RbLaW2O8 [C2/m]; r2SCAN; ΔHf -2.77 eV/atom